Simulation summary

Compound; Symmetry; Functional; Result
CoSn; Pm-3m; r²SCAN-L; magnetic moment per atom 0.46 μB per atom
TiFeSi; P6_3/mmc; PET-OMat-S (machine-learned potential); frequency of the lowest Γ-point optical mode (negative values denote imaginary frequencies) -160.8 cm^-1